| Crystal | Space group | Theory | Result |
|---|---|---|---|
| La₃Al | Pm3̄m | r2SCAN | interband ε2 (0.5 eV) 50; interband ε2 (0.75 eV) 39; interband ε2 (1 eV) 46; interband ε2 (1.25 eV) 43; interband ε2 (1.5 eV) 33; interband ε2 (2 eV) 29 |
| Y3Mg3Ir2Al | P-62m | r2SCAN | interband ε2 (0.5 eV) 84; interband ε2 (0.75 eV) 52; interband ε2 (1 eV) 33; interband ε2 (1.25 eV) 27; interband ε2 (1.5 eV) 26; interband ε2 (2 eV) 21 |
| Y₄SiTeSe₂ | P2/m | r2SCAN+rVV10 | interband ε2 (3 eV) 6.1; interband ε2 (5 eV) 8.4 |
| Ba₂IrAgZn₆ | Fm3̄m | r2SCAN | interband ε2 (0.5 eV) 20; interband ε2 (0.75 eV) 32; interband ε2 (1 eV) 14; interband ε2 (1.25 eV) 6.5; interband ε2 (1.5 eV) 8.9; interband ε2 (2 eV) 15 |
| La2NiAl6Si4 | R-3m | r2SCAN | interband ε2 (3 eV) 18; interband ε2 (5 eV) 9.8 |
| C40 tantalum disilicide | - | r2SCAN | interband ε2 (3 eV) 23; interband ε2 (5 eV) 19 |
| ZrAl₂Si | Cmcm | r2SCAN | interband ε2 (3 eV) 22; interband ε2 (5 eV) 12 |
| Sc₂MgPd₄Sn | R3̄m | r2SCAN | interband ε2 (0.5 eV) 87; interband ε2 (0.75 eV) 53; interband ε2 (1 eV) 39; interband ε2 (1.25 eV) 25; interband ε2 (1.5 eV) 12; interband ε2 (2 eV) 6.3 |
| La₄Ir₃Ga | Pmm2 | r2SCAN | interband ε2 (3 eV) 14; interband ε2 (5 eV) 8.5 |
| NiIrGe₂ | P2₁/m | r2SCAN | interband ε2 (0.5 eV) 54; interband ε2 (0.75 eV) 39; interband ε2 (1 eV) 31; interband ε2 (1.25 eV) 26; interband ε2 (1.5 eV) 19; interband ε2 (2 eV) 18 |
| MgIrCuZn | Pmmm | r2SCAN | interband ε2 (3 eV) 14; interband ε2 (5 eV) 7.0 |
| TaMo10 | C2/m | r2SCAN | interband ε2 (3 eV) 24; interband ε2 (5 eV) 20 |
| Zr₆NbZn₅ | Immm | r2SCAN | interband ε2 (0.5 eV) 56; interband ε2 (0.75 eV) 29; interband ε2 (1 eV) 31; interband ε2 (1.25 eV) 30; interband ε2 (1.5 eV) 27; interband ε2 (2 eV) 24 |
| Sr₂Pd₇ZnP₃ | I4̄m2 | r2SCAN | interband ε2 (3 eV) 9.4; interband ε2 (5 eV) 5.2 |
| SrIr₂GeAs | I4mm | r2SCAN | interband ε2 (0.5 eV) 16; interband ε2 (0.75 eV) 26; interband ε2 (1 eV) 15; interband ε2 (1.25 eV) 15; interband ε2 (1.5 eV) 14; interband ε2 (2 eV) 15 |
| Ca₃Au₂Ga₉ | Immm | r2SCAN | interband ε2 (3 eV) 16; interband ε2 (5 eV) 5.4 |